Calculated properties

According to r2SCAN+rVV10, Ba2 Ge1 In1 Te5 in Cmc21, #36 has a bare plasma frequency ωpl of 1.71 eV, an rms electron group velocity at EF of 3.22 ×10⁵ m/s, an interconnect figure of merit ρλ of 62.4 ×10⁻¹⁶ Ω m², a smallest intraband plasma frequency of 0.50 eV, a largest principal value of ωp of 2.42 eV and a ρλ product along the best axis of 36.4 ×10⁻¹⁶ Ω m².

According to r²SCAN, CaNiUS3 in Cmcm has a me* along c of 2.8 m_e, a me*[100] of 4.7 m_e and an electron effective mass along the b axis of 24 m_e.

At the r²SCAN level, Mn1 Pa1 Pb2 S5 in Cmc21, #36 shows a μ_Pa of 0.86 μB.

According to r²SCAN, CuAu-ordered CuInS2 has a pressure coefficient of the band gap dE_g/dP of 43.8 meV/GPa, a calculated ∂Eg/∂(ln V) of -3.25 eV, a calculated rate of change of the minimum vertical gap with the natural logarithm of volume of -3.25 eV and a hydrostatic bulk modulus of 74.3 GPa. As measured, CuInS2 (chalcopyrite, I-42d) has a bulk modulus of 71.1 GPa.